When the aqueous cleavage of the Si-Cl bond of SiCl3-Cl by acid hydrolysis with H3O⁺ (3 further explicit waters, etchant at 1 mol/L, associative path) is calculated with LC-ωPBE-D3(BJ)/SMD//B3LYP-D4 (remark: this method missed its lab check; the change with temperature is unreliable; probably too high, as the hydronium must stay beside the bond), the log10(k$_{Eyring}$/s⁻¹) per bond at 80 °C with 1 mol/L etchant is -1.3 and the log10(k$_{Eyring}$/s⁻¹) per bond at 160 °C with 1 mol/L etchant is -0.6.

We ran r²SCAN-D4/SMD//B3LYP-D4 on the aqueous cleavage of the Ga-O bond of GaF2(H2O)-OGa(OH)2(H2O) (a cluster model of Ga2O3) by H2O2 (keeping its O-O bond) (3 further explicit waters, etchant at 1 mol/L, a path on which the metal first binds the new group) (remark: this method missed its lab check; the change with temperature is unreliable; the metal has fewer neighbors than in many solids, so may react far more easily than its film; the metal may hold too few waters; ωB97M-V's barriers on metals are below measured ones; forms with a further bridge, which can be much lower, were left out) and found that its log10(k$_{Eyring}$/s⁻¹) per bond at 80 °C with 1 mol/L etchant is 6.4.

When the aqueous Ga(OH)$_2$(H$_2$O)-OGa(OH)$_2$(H$_2$O) + Cl⁻ reaction (Ga–O cleavage, Ga$_2$O$_3$ cluster model) (3 further explicit waters, etchant at 1 mol/L, a path on which the metal first binds the new group) is calculated with LC-ωPBE-D3(BJ)/SMD//B3LYP-D4 (remark: this method missed its lab check; the change with temperature is unreliable; the metal has fewer neighbors than in many solids, so may react far more easily than its film; the metal may hold too few waters; ωB97M-V's barriers on metals are below measured ones; forms with a further bridge, which can be much lower, were left out), the log10(k$_{Eyring}$/s⁻¹) per bond at 80 °C with 1 mol/L etchant is 8.1.

When the aqueous cleavage of the Si-Si bond of Si(SiH3)(OH)2-SiH3 (a cluster model of silicon) by NH3 (3 further explicit waters, etchant at 1 mol/L, associative path) is calculated with ωB97M-V/C-PCM//B3LYP-D4 (remark: this method missed its lab check; the change with temperature is unreliable), the log10(k$_{Eyring}$/s⁻¹) per bond at 80 °C with 1 mol/L etchant is -2.6.

We ran DLPNO-CCSD(T)/CBS//B3LYP-D4 plus ωB97M-V/SMD solvation on Si-Si bond oxidation by H$_2$O$_2$ in water (silicon cluster model SiHF$_2$-SiH$_3$) (3 further explicit waters, etchant at 1 mol/L, multistep oxidation) (remark: this method missed its lab check; the change with temperature is unreliable) and found that its log10(k$_{Eyring}$/s⁻¹) per bond at 80 °C with 1 mol/L etchant is 1.7.

When Si–Si bond cleavage in SiH$_2$(OH)-Si(GeH$_3$)$_3$ (SiGe cluster model) by H2O in aqueous solution (3 further explicit waters, in pure water, direct path with no adduct) is calculated with LC-ωPBE-D3(BJ)/SMD//B3LYP-D4 (remark: this method missed its lab check; the change with temperature is unreliable), the log10 of the reaction rate per bond in 1/s from the Eyring equation for pure water at 80 °C is -3.7 and the log10 of the reaction rate per bond in 1/s from the Eyring equation for pure water at 160 °C is -2.5.

When Si–N bond cleavage by H$_3$PO$_4$ together with H$_3$O⁺ in the silicon nitride cluster model Si(OH)$_3$-NHSiH$_3$ in aqueous solution (3 further explicit waters, etchant at 1 mol/L, its parts already together, associative path) is calculated with PBE0-D3(BJ)/SMD//B3LYP-D4 (remark: this method missed its lab check; the change with temperature is unreliable; ωB97M-V's Si-N barriers are far below those from measured etch rates), the log10 of the reaction rate per bond in 1/s from the Eyring equation at 80 °C with the preassociated etchant complex at 1 M is 7.0 and the log10 of the reaction rate per bond in 1/s from the Eyring equation at 160 °C with the preassociated etchant complex at 1 M is 6.1.

We ran ωB97M-V/C-PCM//B3LYP-D4 on Si–O bond cleavage in Si(CH$_3$)$_3$-OSi(OH)$_3$ (silylated oxide or low-k film cluster model) by NH$_2$O⁻ in aqueous solution (3 further explicit waters, etchant at 1 mol/L, associative path) (remark: this method missed its lab check; the change with temperature is unreliable) and found that its log10(k$_{Eyring}$/s⁻¹) per bond at 80 °C with 1 mol/L etchant is -2.7.

When the aqueous cleavage of the Si-H bond of Si(SiH3)(PH2)(OH)-H (a cluster model of silicon with phosphorus) by HF2⁻ (3 further explicit waters, etchant at 1 mol/L, associative path) is calculated with PBE0-D3(BJ)/SMD//B3LYP-D4 (remark: this method missed its lab check; the change with temperature is unreliable), the log10(k$_{Eyring}$/s⁻¹) per bond at 80 °C with 1 mol/L etchant is 3.0.

When the acidic hydrolysis of Ge(OH)$_3$-Cl with H$_3$O⁺ in aqueous solution (Ge–Cl bond scission) (3 further explicit waters, etchant at 1 mol/L, associative path) is calculated with LC-ωPBE-D3(BJ)/SMD//B3LYP-D4 (remark: this method missed its lab check; the change with temperature is unreliable; probably too high, as the hydronium must stay beside the bond), the log10(k$_{Eyring}$/s⁻¹) per bond at 80 °C with 1 mol/L etchant is -1.2 and the log10(k$_{Eyring}$/s⁻¹) per bond at 160 °C with 1 mol/L etchant is -0.7.

We ran ωB97M-V/C-PCM//B3LYP-D4 on the aqueous cleavage of the Si-Si bond of SiH(OH)-SiH2 in the ring SiH(OH)(SiH2)3 (a cluster model of amorphous silicon) by HF2⁻ (3 further explicit waters, etchant at 1 mol/L, associative path) (remark: this method missed its lab check; the change with temperature is unreliable) and found that its log10(k$_{Eyring}$/s⁻¹) per bond at 80 °C with 1 mol/L etchant is 4.4.

We ran LC-ωPBE-D3(BJ)/SMD//B3LYP-D4 on the aqueous cleavage of the Si-Sb bond of SiH2(OH)-SbH2 (a cluster model of antimony-doped silicon) by water (3 further explicit waters, in pure water, direct path with no adduct) (remark: this method missed its lab check; the change with temperature is unreliable) and found that its log10 of the reaction rate per bond in 1/s from the Eyring equation for pure water at 80 °C is 1.9 and its log10 of the reaction rate per bond in 1/s from the Eyring equation for pure water at 160 °C is 2.6.

We ran PBE0-D3(BJ)/SMD//B3LYP-D4 on the cleavage of the Sc–O bond by HF in water for the Sc(OH)$_2$(H$_2$O)-OSc(OH)$_2$(H$_2$O) cluster model of Sc$_2$O$_3$ (3 further explicit waters, etchant at 1 mol/L, a path on which the metal first binds the new group) (remark: this method missed its lab check; the change with temperature is unreliable; the metal has fewer neighbors than in many solids, so may react far more easily than its film; the metal may hold too few waters; ωB97M-V's barriers on metals are below measured ones; forms with a further bridge, which can be much lower, were left out) and found that its log10(k$_{Eyring}$/s⁻¹) per bond at 80 °C with 1 mol/L etchant is 5.6.

We ran r²SCAN-D4/SMD//B3LYP-D4 on Si–C bond cleavage in the SiC or SiCO cluster model Si(CH$_2$SiH$_3$)F$_2$-CH$_2$SiH$_3$ by F⁻ in aqueous solution (3 further explicit waters, etchant at 1 mol/L, associative path) (remark: this method missed its lab check; the change with temperature is unreliable; B3LYP-D4 and ωB97M-V disagree, so the saddle may be misplaced) and found that its log10(k$_{Eyring}$/s⁻¹) per bond at 80 °C with 1 mol/L etchant is -10.6.

We ran PBE0-D3(BJ)/SMD//B3LYP-D4 on the aqueous cleavage of the Si-O bond of SiF2-O in the ring SiF2O(SiH2O)4 (a cluster model of SiO2) by HF (3 further explicit waters, etchant at 1 mol/L, associative path) (remark: this method missed its lab check; the change with temperature is unreliable) and found that its log10(k$_{Eyring}$/s⁻¹) per bond at 80 °C with 1 mol/L etchant is 4.1.

We ran PBE0-D3(BJ)/SMD//B3LYP-D4 on the aqueous cleavage of the Si-Ge bond of Si(OSiH3)3-GeH3 (a cluster model of SiGe under its native oxide) by water (3 further explicit waters, in pure water, associative path) (remark: this method missed its lab check; the change with temperature is unreliable; ωB97M-V's barriers for Ge and SiGe are far above those from measured etch rates) and found that its log10 of the reaction rate per bond in 1/s from the Eyring equation for pure water at 80 °C is -2.6 and its log10 of the reaction rate per bond in 1/s from the Eyring equation for pure water at 160 °C is -1.3.